CsCrUS<sub>4</sub> (P-1) | r²SCAN+rVV10 | on-site magnetic moment m_Cr: 2.52 μB | on-site magnetic moment m_U: 2.00 μB
TlPuVO<sub>6</sub> (C2) | r²SCAN+U | on-site magnetic moment m_Pu: 1.65 μB
Cr<sub>5</sub>Os (P4/mmm) | r²SCAN | on-site magnetic moment m_Os: -0.38 μB
Cs3Ce3SnSe8 (R-3m) | r²SCAN+rVV10 | on-site magnetic moment m_Ce: 0.81 μB
Hf<sub>2</sub>MnCo<sub>3</sub> (R-3m) | r²SCAN | on-site magnetic moment m_Hf: -0.37 μB | on-site magnetic moment m_Mn: 2.79 μB | on-site magnetic moment m_Co: 1.41 μB
Ti<sub>4</sub>Fe<sub>5</sub>Zn (P4/mmm) | r²SCAN | on-site magnetic moment m_Zn: -0.08 μB
FePdAu<sub>2</sub> (P4/mmm) | r²SCAN | on-site magnetic moment m_Fe: 3.30 μB | on-site magnetic moment m_Pd: 0.09 μB | on-site magnetic moment m_Au: 0.05 μB
AgCdMnCl<sub>6</sub> (P-31c) | r²SCAN+U | on-site magnetic moment m_Ag: -0.20 μB | on-site magnetic moment m_Mn: 4.19 μB | on-site magnetic moment m_Cl: -0.04 μB
VFe<sub>4</sub>Co (P4/mmm) | r²SCAN | on-site magnetic moment m_V: -1.42 μB | on-site magnetic moment m_Co: 1.94 μB
RbIn<sub>2</sub>NpCl<sub>6</sub> (R3) | r²SCAN+U | on-site magnetic moment m_Np: 3.69 μB
triclinic K2Ni2USe4 (No. 2) | r²SCAN | on-site magnetic moment m_Ni: 0.96 μB | on-site magnetic moment m_U: -2.09 μB
TiV<sub>3</sub>O<sub>8</sub> (P1) | r²SCAN+U | on-site magnetic moment m_Ti: 0.04 μB
LaY<sub>3</sub> (P6<sub>3</sub>/mmc) | r²SCAN | on-site magnetic moment m_La: 0.40 μB | on-site magnetic moment m_Y: 0.41 μB
Ni<sub>3</sub>Ir (R-3m) | r²SCAN | on-site magnetic moment m_Ir: 0.44 μB
Fe<sub>5</sub>As (Cmmm) | r²SCAN | on-site magnetic moment m_As: -0.05 μB
CuVTe2 (P21/m) | r²SCAN | on-site magnetic moment m_Cu: -0.04 μB | on-site magnetic moment m_V: 2.08 μB
Mo3FeB3 (Cmcm) | r²SCAN | on-site magnetic moment m_Fe: 1.74 μB
monoclinic Tl2UI4Br2 (No. 12) | r²SCAN+U | on-site magnetic moment m_U: 1.98 μB | on-site magnetic moment m_Br: -0.04 μB
RbAgPu<sub>2</sub>S<sub>4</sub> (Cmcm) | r²SCAN+rVV10 | on-site magnetic moment m_Pu: 4.74 μB
KPuVBr<sub>6</sub> (P-31c) | r²SCAN+U | on-site magnetic moment m_Pu: 4.83 μB | on-site magnetic moment m_V: 2.60 μB
Ca<sub>2</sub>NpF<sub>8</sub> (I4/mmm) | r²SCAN | on-site magnetic moment m_Np: 2.64 μB
Rh<sub>5</sub>CuZn<sub>4</sub> (P4/mmm) | r²SCAN | on-site magnetic moment m_Cu: 0.19 μB
ZnPaF6 (Fm-3m) | r²SCAN | on-site magnetic moment m_Pa: 0.80 μB
monoclinic LaNiTeO6 (No. 5) | r²SCAN+U | on-site magnetic moment m_Ni: 0.99 μB